Calculated properties

KSr₂SbBr₈ in P2/m, #10; r2SCAN with spin–orbit coupling; hole-band spin splitting 0.00 meV; valence-band linear Rashba/Dresselhaus spin-splitting coefficient 0.00 eV Å; energy separation of the spin-split conduction bands 0.00 meV; conduction band spin splitting parameter α_c 0.00 eV Å
Ag₁₄Sn₂Te₉ in P1̄, #2; r2SCAN+rVV10; enthalpy of formation 0.0 eV/atom